gaseous Y(SH)2⁻, singlet, anion of: bis(sulfanyl)yttrium by ωB97X-D3(BJ) => distance from the yttrium centre to a ligand sulfur atom 2.573 Å, ∠S–Y–S 148 degrees
gaseous Y(SH)⁻, doublet, anion of: (sulfanyl)yttrium by ωB97X-D3(BJ) => r(Y-S) 2.586 Å